DFT results

Within DFT-LDA, AlBN2 [P3m1] ((0001) plane strained biaxially by -0.5%) is found to have a volume of 8 Å³ per atom.